Compound  System  Theory  a-axis length [Å]  Unit-cell parameter b [Å]  Nearest-neighbor distance averaged over all atoms [Å]  Vertical height h between the lowest and highest atoms [Å]  Shortest bond length from S to its first coordination sphere [Å]  Longest S bond length in the first coordination shell [Å]
Hf1 S2 Te2 Zr1  sheet, uniaxial strain ε<sub>yy</sub> = +1%, y in-plane and ⊥ shortest lattice vector  r2SCAN  3.804  6.665  2.661  3.743  2.540  2.587